Simulation summary

## gas-phase reaction Ga(OEt)3 → Ga(OH)(OEt)2 + C2H4
ωB97M-V//PBE0-D3(BJ) results
remark: not checked against measurements
enthalpy of activation at 298 K (one step): 257.4 kJ/mol
one-step activation free energy at 298 K and 1 bar: 253 kJ/mol
one-step activation free energy at 500 K and 1 bar: 249 kJ/mol
one-step activation free energy at 700 K and 1 bar: 246 kJ/mol

## hydroxylated (-111) face of monoclinic-phase HfO2 bearing 2.3 terminal and 2.3 bridging OH groups per square nanometer, C atom (in C12H14Hf; bonded to 3 C and Hf; C-C 1.41 to 1.49 Å, C-Hf 2.62 Å) of the adsorbed product of the step O-H* + O-Hf(MeCp)2(OMe)* → (O)2Hf(MeCp)2* + MeOH (earlier: Hf(MeCp)2Me(OMe) binds at O-H and loses Me as CH4), θ = 0.76 nm⁻²
r2SCAN ΔSCF on r2SCAN+rVV10 geometries results
remark: its lab check passed, but had no case like this; the product may have lower forms
carbon 1s ionisation energy referred to the adsorbate-free surface's vacuum level after calibration against a single measured line: 289.84 eV

## am-InGaZnO4, In atom (with a share of the trapped electrons; neighbours O at 2.13, 2.16, 2.26, 2.34 and 2.47 Å; nearest metal In at 2.96 Å; 3.86 Å from the defect) at an O vacancy holding one H (charge -1; as H on metal; the missing O was bonded to 3 In; nearest metals In at 1.9 Å, In at 2.0 Å, In at 2.2 Å, Zn at 3.0 Å and In at 3.1 Å)
LAK ΔSCF on r2SCAN geometries results
remark: not checked against measurements; a learned potential made the glass; it may ionize in a larger cell; metals trap two of the electrons, and in HSE06 such forms are almost never as stable as charge +1; without the cell's charged background, about 0.2 eV higher per unit of positive charge
In 3d core-level binding energy shift relative to the In average in the defect-free film: -0.10 eV

## B substituting for one Si atom in the top layer of Si/Ti-terminated Ti5Si3(0001)
rev-vdW-DF2 results
remark: this method missed its lab check on pure metals
formation energy of substitutional B at the Si site relative to BH3(g) − 3/2 H2(g) and Si(s): 0.16 eV
energy change on moving the impurity to this site from an equivalent site 5.1 Å below the surface: 0.06 eV

## Mo on Te's site beside a vacancy of Te across the layer in free-standing monolayer 2H-MoTe2
r2SCAN+rVV10 results
equilibrium charge state at midgap: 0.00 e

## amorphous SiO2 with 4.1 OH per nm², reaction [C2H3O2]* + TiCl4 → Cl* + [C2H3O2]TiCl3 at a full inhibitor layer of acetic acid (bound by AcOH + OH* → C2H3O2* + H2O; 3.4 per nm²), 1.45 nm² cell
r2SCAN+rVV10 results
remark: an unconfirmed saddle; one patch of a glass that a learned potential made; the slab has a lower form
Bader charge of the reacting Si atom at the transition state: 3.30 e
Bader charge of the reacting O atom at the transition state: -1.32 e
Bader charge of the reacting Ti atom at the transition state: 2.13 e
Bader charge of the reacting Cl atom at the transition state: -0.61 e

## a-GaZnO (Ga:Zn = 1:2), O atom (bonded to 1 Ga and 2 Zn; 3.44 Å from the defect) at an O vacancy holding one H (charge -1; as H on metal; the missing O was bonded to 4 Zn; nearest metals Zn at 1.6 Å, Zn at 1.8 Å, Zn at 1.9 Å, Zn at 2.1 Å and Zn at 2.9 Å)
r2SCAN meta-GGA results
remark: such values missed their lab check; a learned potential made the glass; it may ionize in a larger cell; metals trap two of the electrons, and in HSE06 such forms are almost never as stable as charge +1
C_Q(¹⁷O): 3.91 MHz
electric field gradient asymmetry parameter: 0.85

## acetic acid adsorbed on Ru(0001), with a quarter layer of O in hcp hollows (2×2), non-dissociative adsorption, θ = 0.99 nm⁻²
rev-vdW-DF2 results
shortest adsorbate–surface O–Ru distance: 2.13 Å

## corundum (aluminum oxide), silicon on the aluminum site (Si_Al), charge 0, spin 1/2, about C3 symmetry, nucleus: Al with 6 O at 1.80 to 1.98 Å, 3.7 Å from the atom with the most spin, mean of 3 alike
DD-PBE0 on HSE06 geometries results
remark: this charge is never the stable one; the isotropic part lacks core polarization
a_iso(²⁷Al): 10.5 MHz
²⁷Al anisotropic hyperfine constant b (A∥ = a + 2b): 0.88 MHz

## (0001)-oriented 4H-SiC in which every outermost silicon atom carries one hydrogen atom, etch step (*C)3SiH + HF(g) + HF(g) → (*C)3SiF + HF(g) + H2(g) (HF replacing H, with a second HF as the proton's relay), simulation box with 0.98 nm² in-plane area
rev-vdW-DF2//r2SCAN+rVV10 results
remark: not checked against measurements; on the hexagonally stacked one of this polytype's two terraces
E_coads (both molecules before reaction, negative when bound): -0.44 eV
reaction energy from separated reactants to separated products: -1.28 eV
ΔE (separated reactants → adsorbed products): -1.55 eV
total desorption energy of the two gaseous products: 0.27 eV

## amorphous In-Ga-Zn-O (In:Ga:Zn = 1:3:2), O atom (bonded to 1 In, 1 Ga and 1 Zn; 3.85 Å from the defect) at interstitial H (charge -1; as a hydroxyl; nearest metals Zn at 2.4 Å, In at 2.7 Å, Ga at 2.7 Å, Zn at 2.7 Å and In at 2.8 Å)
LAK on r2SCAN geometries results
remark: such values missed their lab check; a learned potential made the glass; metals trap two of the electrons, and in HSE06 such forms are almost never as stable as charge +1; includes a lasting rearrangement of the glass; the sign means little, as η is near 1
C_Q(¹⁷O): 3.18 MHz

## solid C9H27ClGe4 (SMILES [CH3][Ge]([CH3])([CH3])[Ge]([Cl])([Ge]([CH3])([CH3])[CH3])[Ge]([CH3])([CH3])[CH3]), molecular crystal, space group Pa-3, 8 formula units per primitive cell, hypothetical packing copied from the Si analogue
r2SCAN+rVV10//rev-vdW-DF2 results
remark: the same calculation in rev-vdW-DF2 missed its lab check on differences between like compounds
sublimation energy at 0 K without ZPE: 102.9 kJ/mol
ΔH_sub(298 K) estimated as ΔE_static − 2RT: 98.0 kJ/mol